Simulation summary

r2SCAN+rVV10 gives monoclinic NaHgAlCl4 (space group P2_1/m) a hole effective mass along the b axis of 1.2 m₀.
r2SCAN+U+rVV10 predicts that trigonal KSnVCl6 (space group P312) has a shortest V–Cl bond length of 2.40 Å, a shortest Sn–Cl bond length of 2.80 Å and a shortest K–Cl bond length of 3.08 Å.
r2SCAN+U predicts that CsNaUCl6 (space group P-31c) has a Vzz(Cs) of -3.43 ×10²¹ V/m², an asymmetry parameter of the electric field gradient at Cs of 0.00, a magnitude of the Cs quadrupole coupling constant of 0.285 MHz, a position of the highest-frequency peak in the cesium NQR spectrum of 0.061 MHz, a Vzz(Na) of 0.074 ×10²¹ V/m² and an asymmetry parameter of the electric field gradient at Na of 0.00.
r2SCAN+rVV10 predicts that cubic ZnMn2Te4 (space group Fd-3m) has a Zn 3d partial density of states at the Fermi level per eV per Zn atom of 0.011, a Mn 3d partial density of states at the Fermi level per eV per Mn atom of 0.23, a Te 5s partial density of states at the Fermi level per eV per Te atom of 0.012 and a Te 5p partial density of states at the Fermi level per eV per Te atom of 0.49.
r²SCAN predicts that orthorhombic Ba2Ni2Ag (space group Immm) has an average interband ε₂ between 800 and 2500 nm of 25.
HSE06 predicts that triclinic C4H2ClF6N3O (space group P-1) has a calculated bandgap of 4.46 eV.
r²SCAN predicts that orthorhombic Na4AuTl (space group Fmmm) has an ε′(633 nm) of -14 and an imaginary permittivity ε″ at 633 nm of 16.
r2SCAN+U predicts that rhombohedral Na3NiSn3O8 (space group R-3m) has an absolute local spin moment on Ni including SOC of 1.69 μB.